initially clean Si(100)-p(2×2) with buckled dimers after adsorption of 5.1 I atoms per nm², reaction 1/2 I2(g) → I(surface), cell area 1.18 nm² by rev-vdW-DF2//r²SCAN+rVV10 (remark: r2SCAN+rVV10 missed its lab check on metals) → mean reaction energy (from zero up to this coverage) -1.81 eV, mean reaction energy (from 3.4 per nm² up to this coverage) -1.70 eV